First-principles data

Formula & Symmetry & System & Functional & Result \\
\hline
V2O3 & C2/m & (100) surface, 9.9 Å film & HSE06 & density of states within about 0.2 eV of the Fermi energy 0.183 states/eV per atom \\
Mo1 Re1 S2 Se2 & Pm, #6 & free-standing 2D crystal, 2 layers & LDA & density of states within about 0.2 eV of the Fermi energy 0.512 states/eV per atom \\
B2 Fe5 & Cmmm, #65 & - & HSE06 & density of states within about 0.2 eV of the Fermi energy 0.279 states/eV per atom; near-EF spin polarization -18.77 %; maximum local spin moment 3.095 μB \\
Fe1 Pt2 Zr5 & Pbam, #55 & (100) surface, 10.7 Å film & N12 & density of states within about 0.2 eV of the Fermi energy 0.871 states/eV per atom \\